First-principles data

crystal  space group  system  experimental value  method  result
As2 Na1 Sn2  R-3m  -  -  r2SCAN+rVV10  theoretical density 5.35 g/cm^3; decomposition energy (negative if stable) -24 meV atom⁻¹; cohesive energy (E_coh) 3.16 eV atom⁻¹; DOS(EF) 0.30 per eV per atom
Bi1 K1 O6 Ti2  P1  -  K0.5Bi0.5TiO3 (alloy, tetragonal, P4mm): density 5.77 g/cm³ (ceramic, 298 K, X-ray density, powder XRD Rietveld)  r²SCAN  theoretical density 5.88 g/cm^3; cohesive energy (E_coh) 5.61 eV atom⁻¹
La1 Y3  Pm-3m  -  -  r2SCAN+rVV10  theoretical density 4.97 g/cm^3; decomposition energy (negative if stable) 75 meV atom⁻¹; cohesive energy (E_coh) 4.24 eV atom⁻¹; DOS(EF) 1.38 per eV per atom
Ir1 Li1 Sc2  Fm-3m  -  -  r²SCAN  theoretical density 6.93 g/cm^3; decomposition energy (negative if stable) -30 meV atom⁻¹; cohesive energy (E_coh) 4.88 eV atom⁻¹; DOS(EF) 0.59 per eV per atom
Sc3GeB  Pm-3m  -  -  r²SCAN  theoretical density 3.82 g/cm^3; decomposition energy (negative if stable) 171 meV atom⁻¹; cohesive energy (E_coh) 5.02 eV atom⁻¹; DOS(EF) 0.22 per eV per atom
Cu4TiTe4  P-43m  -  -  r²SCAN  theoretical density 6.30 g/cm^3; decomposition energy (negative if stable) 13 meV atom⁻¹; cohesive energy (E_coh) 3.60 eV atom⁻¹
In2Sn17  C2  -  -  r2SCAN+rVV10  theoretical density 5.45 g/cm^3; decomposition energy (negative if stable) 72 meV atom⁻¹; cohesive energy (E_coh) 3.31 eV atom⁻¹
gamma-SnF2  P4_12_12  -  SnF2 (C2/c): density 4.85 g/cm³ (293 K), cohesive energy 3.81 eV per atom (heats of formation)  r2SCAN+rVV10  theoretical density 5.00 g/cm^3; decomposition energy (negative if stable) 9 meV atom⁻¹; cohesive energy (E_coh) 4.18 eV atom⁻¹
F3 Sb1  C2/m  -  F3 Sb1 (Ama2): cohesive energy 3.66 eV per atom (heats of formation); F3 Sb1 (orthorhombic, Ama2): density 4.38 g/cm³ (298 K)  r2SCAN+rVV10  theoretical density 4.58 g/cm^3; cohesive energy (E_coh) 3.81 eV atom⁻¹
Li1 O6 Po1 Sb1  P312  -  -  vdW-DF-cx  theoretical density 6.12 g/cm^3; decomposition energy (negative if stable) 201 meV atom⁻¹
CsNaPdBr6  F-43m  no spin  -  r2SCAN+rVV10  theoretical density 3.99 g/cm^3; cohesive energy (E_coh) 2.62 eV atom⁻¹
B2 F2 O3 Sn1  P31m  -  -  r2SCAN+rVV10  theoretical density 4.60 g/cm^3; decomposition energy (negative if stable) -32 meV atom⁻¹; cohesive energy (E_coh) 5.87 eV atom⁻¹
LaAuSi  I41md  -  -  r²SCAN  theoretical density 8.62 g/cm^3; decomposition energy (negative if stable) 16 meV atom⁻¹; cohesive energy (E_coh) 4.93 eV atom⁻¹; DOS(EF) 0.68 per eV per atom
K1 Te3 Tl1  C2/c  -  -  r2SCAN+rVV10  theoretical density 5.94 g/cm^3; cohesive energy (E_coh) 2.69 eV atom⁻¹
Cl1 O6 Rb1 Sb4  P6/mmm  -  -  r2SCAN+rVV10  theoretical density 4.45 g/cm^3; decomposition energy (negative if stable) 86 meV atom⁻¹; cohesive energy (E_coh) 4.04 eV atom⁻¹
F6 Na1 P1  R-3  -  F6 Na1 P1 (Fm-3m): density 2.369 g/cm³ (298 K)  r²SCAN  theoretical density 3.07 g/cm^3; decomposition energy (negative if stable) 29 meV atom⁻¹; cohesive energy (E_coh) 4.15 eV atom⁻¹
A15 Mo3Si  Pm-3n  -  density 8.97 g/cm³ (A15, from lattice constants, X-ray)  r²SCAN  theoretical density 8.97 g/cm^3; DOS(EF) 0.42 per eV per atom
Ca1 O8 Re2  P4/nnc  -  Ca1 O8 Re2 (phase not stated): density 4.94 g/cm³  r²SCAN  theoretical density 4.54 g/cm^3; decomposition energy (negative if stable) -167 meV atom⁻¹; cohesive energy (E_coh) 5.81 eV atom⁻¹
I3 P1  P6_3cm  -  I3 P1 (hexagonal, P63): density 4.18 g/cm³ (X-ray density)  rev-vdW-DF2  theoretical density 4.46 g/cm^3
1T-CoTe2  -  spin-paired calculation  CoTe2 (marcasite, Pnnm): density 8 g/cm³ (from X-ray cell), cohesive energy 3.1 eV per atom (atomization enthalpy at 298 K, emf cell)  r2SCAN+rVV10  theoretical density 7.74 g/cm^3; cohesive energy (E_coh) 3.50 eV atom⁻¹; DOS(EF) 0.445 per eV per atom
C1 N4 Sc2 Ti3  R-3m  -  -  r²SCAN  theoretical density 4.88 g/cm^3; decomposition energy (negative if stable) 1 meV atom⁻¹; cohesive energy (E_coh) 6.75 eV atom⁻¹; DOS(EF) 0.25 per eV per atom
LiPd2CuH  P4/mmm  -  -  r²SCAN  theoretical density 8.30 g/cm^3; decomposition energy (negative if stable) 9 meV atom⁻¹; cohesive energy (E_coh) 3.49 eV atom⁻¹; DOS(EF) 0.25 per eV per atom
Mg2TlPb  Fm-3m  -  -  r²SCAN  theoretical density 7.64 g/cm^3; cohesive energy (E_coh) 2.13 eV atom⁻¹; DOS(EF) 0.384 per eV per atom
perovskite ThTaN3  -  -  -  r2SCAN+rVV10  theoretical density 11.49 g/cm^3; decomposition energy (negative if stable) 227 meV atom⁻¹; cohesive energy (E_coh) 7.37 eV atom⁻¹